Computed values

Q: What does ωB97M-V/SMD//B3LYP-D4 with no outer waters give for the [TiBr(OH)3(H2O)2] species in an aqueous medium (distorted octahedral coordination, spin singlet)?
A: The Wiberg bond order of the Ti–Br bond is 0.47, the minimum titanium–hydroxide Wiberg bond index is 0.91, the greatest Wiberg bond index from Ti to a hydroxido ligand is 1.06, the smallest WBI between Ti and a coordinated water molecule is 0.25 and the largest Ti–water Wiberg bond order is 0.26.